DFT results

1. Na3Mn2ScSe6 (C2/m, No. 12): DFT-r2SCAN number of electrons in occupied 3d states per Mn atom 5.3, normalized first moment of the occupied Mn 3d projected density of states about EF -3.37 eV, number of electrons in occupied 3d states per Sc atom 1.6, number of electrons in occupied 4p states per Se atom 4.9, normalized first moment of the occupied Se 4p projected density of states about EF -2.64 eV
2. Sc3NS2 (P-3m1): DFT-r2SCAN unscreened Drude plasma frequency ħω_p 4.64 eV, unscreened plasma energy (minimum over polarisation directions) 4.48 eV, lowest plasmon energy 11.98 eV, plasmonic FOM (−Re ε/Im ε) at 633 nm 0.81, solar absorptivity of the opaque material 43 %, light transmittance τv of a 10 nm layer 77 %